Simulation summary

crystal & space group & system & theory & result \\
\hline
Ruddlesden-Popper barium orthostannate & - & - & HSE06+D3 & calculated energy band gap 4.69 eV \\
CsCl-type CdLa & Pm-3m, cubic & - & r2SCAN & density 6.87 g/cc; formation energy ΔE$_{cp}$ relative to the most competing phases -30 meV atom⁻¹; DOS(E$_{F}$) 0.96 per eV per atom \\
SmKB$_{12}$ & Fm-3m, cubic & - & r2SCAN & V/N 10.3 Å³ per atom \\
Be$_{2}$CdMgSe$_{4}$ & I-42m, tetragonal & - & r2SCAN+rVV10 & modulus of rigidity 28 GPa; Young's modulus of elasticity 73 GPa \\
Ni$_{3}$P$_{3}$O$_{11}$ & P2$_{1}$/c, monoclinic & - & r2SCAN+U & density 3.78 g/cc; formation energy ΔE$_{cp}$ relative to the most competing phases 69 meV atom⁻¹ \\
D03 Co$_{3}$Fe & - & (110) face & r2SCAN & surface energy γ 2.45 J/m² \\
strontium tellurate (SrTeO$_{4}$) & Pbcn, orthorhombic & - & r2SCAN+rVV10 & calculated lowest direct bandgap 3.20 eV \\
ZnCuAgSiTe$_{4}$ & I-4, tetragonal & temperature: 600, bands: hse06, carriers: holes, doping: 19 & r2SCAN's bands fitted to HSE06's (with spin-orbit coupling) & E$_{g}$ used (HSE06+SOC) 1.47 eV \\